Simulation summary

aluminum substituted for iridium at the coincidence interface of IrAl(110) and oxygen-terminated alpha-quartz SiO2(0001), most favourable site, a single antisite atom per 1.27 nm², 10:6 in-plane cell ratio, misoriented by 0°, SiO2 strained 1.4%/-0.6% | r2SCAN (remark: an idealized interface, with no sites tried inside the SiO2; the partner has distorted; the host has moments that may be an artifact) | smallest Al-Ir interatomic spacing involving the antisite atom: 2.57 Å | d_min(Al-Al) from the antisite atom: 2.95 Å | QTAIM charge of the Al antisite atom: 2.05 e | Voronoi volume of the Al antisite: 17.8 Å3